First-principles data

[r2SCAN+rVV10] wurtzite Al₀.₇₅Sc₀.₂₅N co-doped with Zn (4.17% of cation sites) and Si (4.17% of cation sites), zero stress, single Al₃₂Sc₁₂Si₂Zn₂N₄₈ SQS, homogeneous polarization switching via the nonpolar h-BN-like phase (remark: not checked against measurements): polarisation switching barrier = 133.0 meV per formula unit, energy difference between the reversed and initial states at fixed dopant positions = 6.2 meV per formula unit, spontaneous polarization Ps (half the switched charge along c) = 117.5 μC/cm²
[rev-vdW-DF2] amorphous InGaZnO₄ surface with 6.9 OH groups per nm², band of the O-H stretch of hydrogen-bonded OH bonded to Ga and In (one mode per cell) at the reacting site before the step O-H* + AlMe3 → O-AlMe2* + CH4, lateral cell size 1.2 nm² (remark: such values missed their lab check in r2SCAN+rVV10; one small patch, and a learned potential made the glass): band position (harmonic approximation) = 3225 1/cm
[harmonic transition-state theory on RPBE//rev-vdW-DF2] reaction Ni(CH2CHCH2)(Cp)* → Ni(CH2CCH2)(Cp)* + H* on Ni-terminated δ-Ni2Si(100) (axes b < a < c) (remark: an adsorbate's ring lies on the surface, and has nearly left its metal; the barrier may be too low, as DFT didn't follow the whole path; DFT didn't follow the whole path): log10 kf(200 °C) in s⁻¹ = -2.9, log10 kf(300 °C) in s⁻¹ = -0.1, log10 kf(400 °C) in s⁻¹ = 1.9, log10 of the reverse rate constant in s⁻¹ at 300 °C, per site at unit coverages = 2.4
[PBEsol on HSE06 geometries] ZrSiO4 [I41/amd], Al on Si's site next to P on Si's site, charge +1, spin 1/2, about Cs symmetry, nucleus: Zr with 8 O at 2.12 to 2.34 Å, 2.34 Å from the atom with the most spin (remark: the isotropic part lacks core polarization): axial hyperfine parameter b of ⁹¹Zr (defined by A∥ = a + 2b) = 0.33 MHz
[PBEsol ΔSCF on r2SCAN+rVV10 geometries] amorphous Ta₂O₅ with a surface OH density of 4.7 nm⁻², Cl atom (in CH3AlCl; bonded to Al; accepting an H bond from O) of the adsorbed product of the step O-H* + AlMe2Cl → O-AlMeCl* + CH4, adsorbed at a surface density of 0.79 × 10¹⁴ per cm² (remark: its lab check passed, but had no case like this; one small patch, and a learned potential made the glass; the surface is metastable, as it has a lower form; the product may have lower forms): EB(Cl 2p3/2) (adsorbate-free surface E_vac = 0, calibrated to one experimental line) = 203.09 eV
[harmonic transition-state theory on optB88-vdW//rev-vdW-DF2] the reaction HI* → H* + I* on Ru(0001) precovered with 1.3 cod per nm², 1.59 nm² cell, cod: 1,5-cyclooctadiene (remark: the same calculation in rev-vdW-DF2 missed its lab check on clean surfaces' barriers; the saddle is mainly another motion than the bond's breaking): log10 kf(200 °C) in s⁻¹ = 10.8, log10 kf(300 °C) in s⁻¹ = 11.2, log10 kf(400 °C) in s⁻¹ = 11.5, log10 of the reverse rate constant in s⁻¹ at 300 °C, per site at unit coverages = -8.4
[HSE06 ΔSCF] Al₂O₃ film on a cation-terminated (001) In₀.₅Ga₀.₅As substrate, O atom (bonded to 2 Al at 1.74 Å and 1 In at 2.17 Å; 3.9 Å from the defect's centre; 1.3 Å into the amorphous Al2O3 from the interface) at a Ga dangling bond (backed by two As and one O) with added Cl (charge 0; 0.1 Å into the In0.5Ga0.5As from the interface) in a stack (remark: atoms' shifts narrowly missed their lab check; one small model of the interface; the alloy is an ordered stand-in): ΔEB(O 1s) relative to the same atom in the defect-free system = -0.16 eV
[transition-state theory on HSE06-D3(BJ)//r2SCAN+rVV10 with a CCSD(T) cluster correction] Ge(100)-(2×1), with one H on each dimer atom, etch step (*Ge)2(*GeH)Ge• + HCl(g) → (*Ge)2(*GeH)GeCl + H(g) (the dangling bond taking Cl from HCl), 1.28 nm² cell (remark: this method missed its lab check on barriers; semilocal DFT tends to lower or remove radicals' barriers): log10 of the forward rate per vacant site (s⁻¹) from the gas at a reactant partial pressure of 1 Torr and 25 °C = -12.3, log10 of the forward rate per vacant site (s⁻¹) from the gas at a reactant partial pressure of 1 Torr and 250 °C = -5.2, log10 of the forward rate per vacant site (s⁻¹) from the gas at a reactant partial pressure of 1 Torr and 600 °C = -1.1, log10 of the rate constant in s⁻¹ for reaction from the adsorbed state at 25 °C = -6.4, log10 of the rate constant in s⁻¹ for reaction from the adsorbed state at 250 °C = 2.0
[HSE06 (relaxed in HSE06)] interstitial H in a non-crystalline In-W-Zn mixed oxide (In:W:Zn = 3:1:2 by moles of metal) (remark: a learned potential made the glass; not checked against measurements): SD over sites of the lowest one-hop proton transfer barrier to another O, charge state +1 = 0.29 eV, site-to-site standard deviation of the minimum single-hop barrier from metal-bound H to a hydroxyl, q = -1 = 0.28 eV
[r2SCAN+rVV10] amorphous ZrO2, reaction Zr-O + CH3OH → Zr-OCH3 + H-O of one molecule with one Zr-O bond, at one 2.05 Å bond picked as typical, with the attacked Zr bonded to 6 O, and the leaving O to 3 Zr at angles of 99° and 125° to the bond (remark: a learned potential made the glass; other bonds change too; the molecule splits at another bond first): zero-point energy correction to the reaction energy (relative to the free gas and the empty glass) = 0.14 eV
[PBEsol] P21/c monoclinic phase of ZrO₂ with Sc dopants at 12.5% of cation sites and charge-neutralizing O vacancies at 3.12% of sites, polar-phase (001) in-plane lattice, ε∥ = 0%, this phase in its lowest-energy epitaxial orientation, single quasirandom Zr₂₈Sc₄O₆₂ supercell (remark: not checked against measurements): computed band gap (counting any defect levels) = 3.50 eV
[r²SCAN] amorphous phase of In-Ga-Zn-O with 1:4:1 cation stoichiometry, O atom (bonded to 2 In and 1 Ga; 3.94 Å from the defect) at an O vacancy holding two H (charge 0; as two H on metals; the missing O was bonded to 1 In, 1 Ga and 1 Zn; nearest metals Zn at 2.1 Å, Ga at 2.2 Å, In at 2.6 Å, Ga at 2.8 Å and Zn at 3.1 Å) (remark: not checked against measurements; a learned potential made the glass; with the core hole its sign may differ): initial-state O 1s core-level binding energy shift relative to the O average in the defect-free film = 0.08 eV, initial-state oxygen 1s core-electron binding energy minus that of the same atom without the defect = 0.17 eV